DFT results

Crystal	Case	Functional	Remark	Harmonic frequency ω [cm^-1]
α-cristobalite SiO₂(101) with a single-silanol density of 4.9 nm⁻²	band of the umbrella of CH3 bonded to C (one mode per cell) at the reacting site after the step O-H* + Si(nPr)(OMe)3 → O-Si(nPr)(OMe)2* + MeOH, 1.6 nm² cell	DFT (PBEsol)	such values missed their lab check in r2SCAN+rVV10; the product may have lower forms	1339